Compound; Space group; System; Functional; Remark; Surface energy [J/m²]
Ru2Co (0001) surface; P-3m1; t_film = 18.9 Å; HSE; doubtful: it includes the strain energy of another functional's geometry; 2.51
CdHg2SSe2; Cmc21; (100) surface, 19.2 Å film; Stillinger-Weber (force field); -; 0.55